Calculated properties

formula  system  theory  remark  result
the aqueous cleavage of the Si-N bond of Si(NHSiH3)(NH2)2-NHSiH3 (a cluster model of silicon nitride) by HF2⁻ with NH4⁺  3 further explicit waters, etchant at 1 mol/L, its parts already together, an alternative to the lowest path found, associative path  ωB97M-V/C-PCM//B3LYP-D4  this method missed its lab check; ωB97M-V's Si-N barriers are far below those from measured etch rates  Gibbs free energy of activation ΔG‡ at 25 °C for the greatest climb from the reactants or any previously reached minimum 44.3 kJ/mol
the aqueous cleavage of the Si-O bond of Si(OSiH3)(OH)F-OSiH3 (a cluster model of SiO2) by F⁻ with NH4⁺  3 further explicit waters, etchant at 1 mol/L, its parts already together, an alternative to the lowest path found, associative path  LC-ωPBE-D3(BJ)/SMD//B3LYP-D4  this method missed its lab check  Gibbs free energy of activation ΔG‡ at 25 °C for the greatest climb from the reactants or any previously reached minimum 75.9 kJ/mol
Si–N bond cleavage by F⁻ in the silicon nitride cluster model SiF3-NHSi(OH)3 in aqueous solution  plus 3 explicit H2O, etchant conc. 1 M, proceeding associatively  ωB97M-V/SMD//B3LYP-D4  this method missed its lab check; ωB97M-V's Si-N barriers are far below those from measured etch rates  Gibbs free energy of activation ΔG‡ at 25 °C for the greatest climb from the reactants or any previously reached minimum 51.5 kJ/mol; common logarithm of the transition-state theory (TST) rate per bond per second in 1 molar etchant at 25 °C 3.8
the aqueous cleavage of the Si-C bond of SiF3-CH2Si(OH)3 (a cluster model of SiC or SiCO) by water  3 further explicit waters, in pure water, associative path  ωB97M-V/C-PCM//B3LYP-D4  this method missed its lab check  Gibbs free energy of activation ΔG‡ at 25 °C for the greatest climb from the reactants or any previously reached minimum 164.4 kJ/mol; log10 k (Eyring, per bond, k in s⁻¹, 25 °C, pure water) -16.0
the aqueous cleavage of the Cd-Te bond of Cd(OH)(H2O)2-TeH (a cluster model of CdTe) by HCl  3 further explicit waters, etchant at 1 mol/L, its parts already together, a path on which the metal first binds the new group  PBE0-D3(BJ)/SMD//B3LYP-D4  this method missed its lab check; the metal has fewer neighbors than in many solids, so may react far more easily than its film; the metal may hold too few waters; ωB97M-V's barriers on metals are below measured ones  Gibbs free energy of activation ΔG‡ at 25 °C for the greatest climb from the reactants or any previously reached minimum 66.0 kJ/mol; log10 of the Eyring rate constant per bond (s⁻¹) at 25 °C and 1 M preassociated etchant 1.2
aqueous cleavage of the Si-O bond of SiH-O at a corner of the cage Si4O6, whose other corners bear H (a cluster model of hydrogen silsesquioxane) by F⁻  plus 3 explicit H2O, etchant conc. 1 M, proceeding associatively  LC-ωPBE-D3(BJ)/SMD//B3LYP-D4  this method missed its lab check; rough, as its top isn't a saddle  Gibbs free energy of activation ΔG‡ at 25 °C for the greatest climb from the reactants or any previously reached minimum 40.6 kJ/mol; common logarithm of the transition-state theory (TST) rate per bond per second in 1 molar etchant at 25 °C 5.7
the aqueous cleavage of the Si-N bond of SiF3-NHCH3 (a cluster model of SiCN) by F⁻  3 further explicit waters, etchant at 1 mol/L, associative path  LC-ωPBE-D3(BJ)/SMD//B3LYP-D4  this method missed its lab check; ωB97M-V's Si-N barriers are far below those from measured etch rates  Gibbs free energy of activation ΔG‡ at 25 °C for the greatest climb from the reactants or any previously reached minimum 49.7 kJ/mol; common logarithm of the transition-state theory (TST) rate per bond per second in 1 molar etchant at 25 °C 4.1
the aqueous cleavage of the Si-N bond of SiF3-NHSiH3 (a cluster model of silicon nitride) by OH⁻  4 further explicit waters, etchant at 1 mol/L, an alternative to the lowest path found, associative path  LC-ωPBE-D3(BJ)/SMD//B3LYP-D4  this method missed its lab check; ωB97M-V's Si-N barriers are far below those from measured etch rates  Gibbs free energy of activation ΔG‡ at 25 °C for the greatest climb from the reactants or any previously reached minimum 54.5 kJ/mol
cleavage of the Zn–O bond of the Zn(OH)(H2O)2–OSn(OH)3 cluster by HCl in aqueous solution (model of In, Ga, Zn or Sn oxide, e.g. IGZO or ITO)  with 3 extra waters treated explicitly, 1 mol L⁻¹ preassembled etchant, metal first coordinates the incoming group  LC-ωPBE-D3(BJ)/SMD//B3LYP-D4  this method missed its lab check; the metal has fewer neighbors than in many solids, so may react far more easily than its film; the metal may hold too few waters; ωB97M-V's barriers on metals are below measured ones; forms with a further bridge, which can be much lower, were left out  Gibbs free energy of activation ΔG‡ at 25 °C for the greatest climb from the reactants or any previously reached minimum 32.1 kJ/mol; log10 of the Eyring rate constant per bond (s⁻¹) at 25 °C and 1 M preassociated etchant 7.2
Ge–Si bond oxidation by aqueous H2O2/NH3 in the Ge(SiH3)2(OH)-SiH3 cluster model of SiGe  explicit solvation +3 H2O, 1 M etchant, components pre-bound, alternative to the lowest path located, stepwise oxidation  ωB97M-V/C-PCM//B3LYP-D4  this method missed its lab check; the vibrations don't confirm a saddle; ωB97M-V's barriers for Ge and SiGe are far above those from measured etch rates  Gibbs free energy of activation ΔG‡ at 25 °C for the greatest climb from the reactants or any previously reached minimum 58.3 kJ/mol
aqueous cleavage of the Si-O bond of Si(OH)3-OGe(OH)3 (a cluster model of SiGe's oxide) by F⁻ with NH4⁺  3 extra explicit H2O, [preassociated etchant] = 1 M, associative mechanism  PBE0-D3(BJ)/SMD//B3LYP-D4  this method missed its lab check  Gibbs free energy of activation ΔG‡ at 25 °C for the greatest climb from the reactants or any previously reached minimum 46.7 kJ/mol; log10 of the Eyring rate constant per bond (s⁻¹) at 25 °C and 1 M preassociated etchant 4.6
Si–N bond cleavage by aqueous HF2⁻ in the silicon nitride cluster model Si(OH)3-NH2  plus 4 explicit H2O, etchant conc. 1 M, proceeding associatively  DLPNO-CCSD(T)/CBS//B3LYP-D4 plus ωB97M-V/SMD solvation  this method missed its lab check; ωB97M-V's Si-N barriers are far below those from measured etch rates  Gibbs free energy of activation ΔG‡ at 25 °C for the greatest climb from the reactants or any previously reached minimum 31.8 kJ/mol; common logarithm of the transition-state theory (TST) rate per bond per second in 1 molar etchant at 25 °C 7.2